{"compound": "rhombohedral SrCdO2", "space_group": "R-3m, #166", "method": "PET-OMAD-S (machine-learned potential)", "C44 [GPa]": 44.79, "Hill-averaged Poisson ratio": 0.325, "longitudinal sound velocity vl (polycrystalline) [km s⁻¹]": 5.013, "isotropic aggregate VS [km s⁻¹]": 2.554, "Debye temperature from elastic constants [K]": 348.6}
{"compound": "rhombohedral Yb6NbO12", "space_group": "R-3, #148", "method": "PBEsol", "C44 [GPa]": 67.37, "Hill-averaged Poisson ratio": 0.308, "longitudinal sound velocity vl (polycrystalline) [km s⁻¹]": 5.248, "isotropic aggregate VS [km s⁻¹]": 2.765, "Debye temperature from elastic constants [K]": 394.5}
{"compound": "cubic LiNbOsPb", "space_group": "F-43m, #216", "method": "LDA", "C44 [GPa]": 76.00, "Hill-averaged Poisson ratio": 0.349, "longitudinal sound velocity vl (polycrystalline) [km s⁻¹]": 4.442, "isotropic aggregate VS [km s⁻¹]": 2.140, "Debye temperature from elastic constants [K]": 285.4}
{"compound": "hexagonal NiVP2", "space_group": "P63/mmc, #194", "method": "SevenNet-l3i5 (machine-learned potential)", "C44 [GPa]": 99.49, "Hill-averaged Poisson ratio": 0.358, "longitudinal sound velocity vl (polycrystalline) [km s⁻¹]": 7.224, "isotropic aggregate VS [km s⁻¹]": 3.400, "Debye temperature from elastic constants [K]": 483.8}
{"compound": "Be5Se2Te3", "space_group": "I-4m2", "method": "PET-OMat-S (machine-learned potential)", "C44 [GPa]": 52.69, "Hill-averaged Poisson ratio": 0.216, "longitudinal sound velocity vl (polycrystalline) [km s⁻¹]": 4.999, "isotropic aggregate VS [km s⁻¹]": 3.008, "Debye temperature from elastic constants [K]": 361.7}
{"compound": "tetragonal FeCo4Al3", "space_group": "P4/mmm, #123", "method": "MACE-MPA-0 (machine-learned potential)", "C44 [GPa]": 139.2, "Hill-averaged Poisson ratio": 0.249, "longitudinal sound velocity vl (polycrystalline) [km s⁻¹]": 7.155, "isotropic aggregate VS [km s⁻¹]": 4.138, "Debye temperature from elastic constants [K]": 603.3}
{"compound": "trigonal PbRe2O6", "space_group": "P-31m, #162", "method": "PBEsol", "remark": "doubtful", "C44 [GPa]": 39.40, "Hill-averaged Poisson ratio": 0.335, "longitudinal sound velocity vl (polycrystalline) [km s⁻¹]": 4.033, "isotropic aggregate VS [km s⁻¹]": 2.009, "Debye temperature from elastic constants [K]": 278.8}
{"compound": "ScHfRuCo", "space_group": "F-43m", "method": "PBEsol", "C44 [GPa]": 71.02, "intraband plasma frequency ωp (isotropic average) [eV]": 3.701, "direction-averaged ρλ [10⁻¹⁶ Ω m²]": 18.29, "Hill-averaged Poisson ratio": 0.300, "longitudinal sound velocity vl (polycrystalline) [km s⁻¹]": 5.216, "isotropic aggregate VS [km s⁻¹]": 2.790}
{"compound": "tetragonal ordered GaP0.4Sb0.6", "space_group": "I-4m2, #119", "method": "PET-OMat-S+D3(BJ) (machine-learned potential)", "C44 [GPa]": 43.90, "Hill-averaged Poisson ratio": 0.260, "empirical-model Hv [GPa]": 5.147, "longitudinal sound velocity vl (polycrystalline) [km s⁻¹]": 4.527, "isotropic aggregate VS [km s⁻¹]": 2.579, "Debye temperature from elastic constants [K]": 291.3}
{"compound": "hexagonal TaPdSi", "space_group": "P-62m, #189", "method": "MACE-MPA-0 (machine-learned potential)", "C44 [GPa]": 144.2, "Hill-averaged Poisson ratio": 0.316, "longitudinal sound velocity vl (polycrystalline) [km s⁻¹]": 5.291, "isotropic aggregate VS [km s⁻¹]": 2.745, "Debye temperature from elastic constants [K]": 371.3}
{"compound": "RbKZnO2", "space_group": "I4mm", "method": "PET-MAD-S 1.6 (machine-learned potential)", "C44 [GPa]": 3.81, "Hill-averaged Poisson ratio": 0.363, "longitudinal sound velocity vl (polycrystalline) [km s⁻¹]": 3.659, "isotropic aggregate VS [km s⁻¹]": 1.695, "Debye temperature from elastic constants [K]": 204.8}
{"compound": "rhombohedral Ca2SCl2", "space_group": "R-3m, #166", "method": "PET-OMat-S+D3(BJ) (machine-learned potential)", "C44 [GPa]": 9.74, "Hill-averaged Poisson ratio": 0.259}
{"compound": "tetragonal HfNbPd", "space_group": "P4/nmm, #129", "method": "PET-OMat-S (machine-learned potential)", "C44 [GPa]": 30.92, "Hill-averaged Poisson ratio": 0.369, "longitudinal sound velocity vl (polycrystalline) [km s⁻¹]": 4.040, "isotropic aggregate VS [km s⁻¹]": 1.840, "Debye temperature from elastic constants [K]": 234.0}
{"compound": "tetragonal SmSb2O4Br", "space_group": "P4/mmm, #123", "method": "MACE-MPA-0 (machine-learned potential)", "C44 [GPa]": 19.20, "Hill-averaged Poisson ratio": 0.315, "longitudinal sound velocity vl (polycrystalline) [km s⁻¹]": 4.560, "isotropic aggregate VS [km s⁻¹]": 2.369, "Debye temperature from elastic constants [K]": 308.4}
{"compound": "tetragonal ZnYSn2", "space_group": "I4/mmm, #139", "method": "PET-OMat-S (machine-learned potential)", "C44 [GPa]": 37.12, "Hill-averaged Poisson ratio": 0.248, "longitudinal sound velocity vl (polycrystalline) [km s⁻¹]": 3.960, "isotropic aggregate VS [km s⁻¹]": 2.294, "Debye temperature from elastic constants [K]": 264.3}
{"compound": "trigonal Fe2Zn3", "space_group": "P-3m1, #164", "method": "PET-OMat-S (machine-learned potential)", "C44 [GPa]": 24.11, "Hill-averaged Poisson ratio": 0.380, "longitudinal sound velocity vl (polycrystalline) [km s⁻¹]": 4.171, "isotropic aggregate VS [km s⁻¹]": 1.835, "Debye temperature from elastic constants [K]": 251.0}
{"compound": "tetragonal Sc6ZnGeN8", "space_group": "P-42m, #111", "method": "PET-OMAD-S (machine-learned potential)", "C44 [GPa]": 58.41, "Hill-averaged Poisson ratio": 0.358, "longitudinal sound velocity vl (polycrystalline) [km s⁻¹]": 7.140, "isotropic aggregate VS [km s⁻¹]": 3.354, "Debye temperature from elastic constants [K]": 472.2}
{"compound": "TaCuSi2", "space_group": "P4/nmm", "method": "PET-OMat-S (machine-learned potential)", "C44 [GPa]": 101.0, "Hill-averaged Poisson ratio": 0.300, "longitudinal sound velocity vl (polycrystalline) [km s⁻¹]": 5.446, "isotropic aggregate VS [km s⁻¹]": 2.909, "Debye temperature from elastic constants [K]": 398.9}
{"compound": "tetragonal Y2MgAl", "space_group": "P4/mmm, #123", "method": "PET-OMAD-S (machine-learned potential)", "C44 [GPa]": 50.55, "Hill-averaged Poisson ratio": 0.283, "longitudinal sound velocity vl (polycrystalline) [km s⁻¹]": 4.644, "isotropic aggregate VS [km s⁻¹]": 2.554, "Debye temperature from elastic constants [K]": 291.7}
{"compound": "hexagonal VP", "space_group": "P-6m2, #187", "method": "PBEsol", "C44 [GPa]": 206.8, "highest Γ-point phonon frequency of the simulation cell [cm^-1]": 416.8, "Hill-averaged Poisson ratio": 0.241, "longitudinal sound velocity vl (polycrystalline) [km s⁻¹]": 8.084, "isotropic aggregate VS [km s⁻¹]": 4.721, "Debye temperature from elastic constants [K]": 664.6}
{"compound": "rhombohedral Sn2AsTe", "space_group": "R-3m, #166", "method": "MACE-MPA-0 (machine-learned potential)", "C44 [GPa]": 33.96, "Hill-averaged Poisson ratio": 0.288, "longitudinal sound velocity vl (polycrystalline) [km s⁻¹]": 3.508, "isotropic aggregate VS [km s⁻¹]": 1.914, "Debye temperature from elastic constants [K]": 209.4}
{"compound": "Rb3ScCl6", "space_group": "R-3", "method": "PET-OMat-S (machine-learned potential)", "C44 [GPa]": 4.29, "highest Γ-point phonon frequency of the simulation cell [cm^-1]": 266.8, "Hill-averaged Poisson ratio": 0.380, "longitudinal sound velocity vl (polycrystalline) [km s⁻¹]": 2.722, "isotropic aggregate VS [km s⁻¹]": 1.197, "Debye temperature from elastic constants [K]": 123.6}
{"compound": "hexagonal Ni3In2Bi", "space_group": "P-6m2, #187", "method": "PBEsol", "C44 [GPa]": 44.19, "Hill-averaged Poisson ratio": 0.318, "longitudinal sound velocity vl (polycrystalline) [km s⁻¹]": 4.269, "isotropic aggregate VS [km s⁻¹]": 2.207, "Debye temperature from elastic constants [K]": 283.3}
{"compound": "cubic HfAuCoZn", "space_group": "F-43m, #216", "method": "HSE06", "remark": "not the ground state", "C44 [GPa]": 89.56, "highest spin magnetic moment among all atomic sites [μB]": 1.941, "Hill-averaged Poisson ratio": 0.333, "longitudinal sound velocity vl (polycrystalline) [km s⁻¹]": 4.072, "isotropic aggregate VS [km s⁻¹]": 2.039, "Debye temperature from elastic constants [K]": 269.2}